r²SCAN+rVV10 run on one Li atom on suspended single-layer h-BN with a double vacancy, where it lands finished: Bader charge of Li = 0.89 e, Hirshfeld moment of Li = 0.01 μB, net spin moment = 1 μB, shortest Li-N distance = 1.90 Å
r²SCAN+rVV10 run on one Li atom on a free-standing GaSe monolayer missing one Se atom from its upper face, where it lands from above finished: Bader charge of Li = 0.91 e, Hirshfeld moment of Li = 0.02 μB, net spin moment = 1 μB, shortest Li-Se distance = 2.46 Å
r2SCAN run on tungsten (Im3̄m, #229), Li substituting for W at the (112) coherent twin boundary finished: Bader charge of Li (on the site nearest the fault plane) = 0.83 e, distance from Li to its nearest atom (on the site nearest the fault plane) = 2.733 Å, Bader charge of Li (far from the fault) = 0.83 e, distance from Li to its nearest atom (far from the fault) = 2.753 Å, relaxation volume (far from the fault) = -2.9 Å³
r2SCAN run on interstitially incorporated Li in H-containing amorphous SiOCN (11% H), charge +1, mean over cells' lowest sites (remark: the glass is a bond-switching model) finished: Bader charge of Li = 0.93 e, net spin moment = 0 μB
r2SCAN run on lithium interstitial in amorphous WO₃, charge +1, mean over cells (remark: a learned potential made the glass) finished: Bader charge of Li (at the transition state of migration) = 0.94 e, net spin moment (at the transition state of migration) = 0 μB, distance from Li to its nearest atom (at the transition state of migration) = 1.92 Å, strain energy of the glass (at the transition state of migration) = -0.03 eV
r2SCAN run on monoclinic HfO2 (P21/c), Li on Hf's site, charge -1, atom: Li with 5 O at 1.94 to 2.30 Å, part of the defect finished: Bader charge of Li (ground state) = 0.88 e
r2SCAN run on cadmium sulfide (P6₃mc, #186), Li solute atom at an Cd lattice site near the I2 SF on (0001), charge -1 finished: Bader charge of Li (on the site nearest the fault plane) = 0.89 e, distance from Li to its nearest atom (on the site nearest the fault plane) = 2.449 Å, Bader charge of Li (far from the fault) = 0.89 e, distance from Li to its nearest atom (far from the fault) = 2.45 Å
r²SCAN+rVV10 run on single Li atom on free-standing graphene with a divacancy co-doped by N and O alternating over its 4 rim sites, where it lands finished: Bader charge of Li = 0.89 e, Hirshfeld moment of Li = 0.00 μB, net spin moment = 0 μB, shortest Li-N distance = 1.90 Å, shortest Li-O distance = 1.93 Å
r2SCAN run on zirconium nitride (Fm3̄m, #225), vacancy-assisted lithium migration, on Zr's site, paired with a vacancy of Zr finished: Bader charge of Li (at the transition state) = 0.87 e, magnetic moment of Li (at the transition state) = 0.0 μB, relaxation volume (at the transition state) = -0.8 Å³, shortest Li-N distance (at the transition state) = 2.01 Å
r2SCAN run on isolated Li atom dissolved in borosilicate glass (B/Si = 4/15), charge +1, mean over cells (remark: the glass is a bond-switching model) finished: Bader charge of Li (at the start of migration) = 0.92 e, net spin moment (at the start of migration) = 0 μB, distance from Li to its nearest atom (at the start of migration) = 1.94 Å, strain energy of the glass (at the start of migration) = 0.52 eV
r2SCAN run on Al3Sc (Pm-3m), Li migration by the vacancy mechanism, on Al's site, paired with a vacancy of Al finished: Bader charge of Li (in the lowest state) = 0.83 e, magnetic moment of Li (in the lowest state) = 0.0 μB, relaxation volume (in the lowest state) = 1.1 Å³, shortest Li-Al distance (in the lowest state) = 2.85 Å, shortest Li-Sc distance (in the lowest state) = 2.92 Å
r2SCAN run on interstitial Li atom in low-density a-SiO₂, charge +1, mean over cells (remark: the glass is a bond-switching model) finished: Bader charge of Li (at the transition state of migration) = 0.93 e, net spin moment (at the transition state of migration) = 0 μB, distance from Li to its nearest atom (at the transition state of migration) = 1.99 Å, strain energy of the glass (at the transition state of migration) = 0.64 eV
r2SCAN run on wurtzite ZnO (P63mc), Li on Zn's site next to Si on Zn's site, charge +1, atom: Li with 4 O at 1.92 to 2.22 Å, part of the defect finished: Bader charge of Li (ground state) = 0.86 e
r2SCAN run on tungsten disilicide (I4/mmm, #139), vacancy-assisted lithium migration, on Si's site, paired with a vacancy of Si finished: Bader charge of Li (in the lowest state) = 0.82 e, magnetic moment of Li (in the lowest state) = 0.0 μB, relaxation volume (in the lowest state) = -1.5 Å³, shortest Li-Si distance (in the lowest state) = 2.48 Å, shortest Li-W distance (in the lowest state) = 2.65 Å
r2SCAN run on interstitial Li solute atom in organically modified silicate glass (SiCOH) with two methyl groups to every three Si, charge +1, mean over cells (remark: the glass is a bond-switching model) finished: Bader charge of Li (at the start of migration) = 0.91 e, net spin moment (at the start of migration) = 0 μB, distance from Li to its nearest atom (at the start of migration) = 1.96 Å, strain energy of the glass (at the start of migration) = 0.64 eV
r2SCAN run on zinc selenide (F4̄3m, #216), Li substituting for Zn at the (111) coherent twin boundary, a rotation twin, charge -1 finished: Bader charge of Li (on the site nearest the fault plane) = 0.87 e, distance from Li to its nearest atom (on the site nearest the fault plane) = 2.476 Å, Bader charge of Li (far from the fault) = 0.87 e, distance from Li to its nearest atom (far from the fault) = 2.472 Å